First-principles data

Formula, Space group, Theory, Remark, Heat of formation [eV/atom]
Si3NbHf2N6, P3m1, HSE06, doubtful: it includes the strain energy of another functional's geometry, -0.72
ordered In0.75Ga0.25P0.5Sb0.5, "Pm, monoclinic", LAK, doubtful: it includes the strain energy of another functional's geometry, -0.26
Ti2WAl2, C2/m, PET-OMat-S (machine-learned potential), -, -0.24
Cs4SnPb3Br12, "I4/m, tetragonal", TM, doubtful: it includes the strain energy of another functional's geometry, -1.46
Ru2NiAl4, R-3m, MACE-MPA-0 (machine-learned potential), -, -0.56
ordered KTa0.5Nb0.5O3, "Cm, monoclinic", PBEsol, -, -2.67
SiSe3, "P21/m, monoclinic", LDA, doubtful: it includes the strain energy of another functional's geometry, -0.08
BaNbP2, R-3m, RPA@r2SCAN, -, -0.88
RuIn3, "P42/mnm, tetragonal", r2SCAN, -, -0.24
FeCuSbAsS6, "R3, rhombohedral", r2SCAN, doubtful: it includes the strain energy of another functional's geometry, -0.16
In6PN2Sb3, Cm, r2SCAN, -, 0.11
IrNiAg2Al6, "Amm2, orthorhombic", BEEF-vdW, doubtful: it includes the strain energy of another functional's geometry, -0.25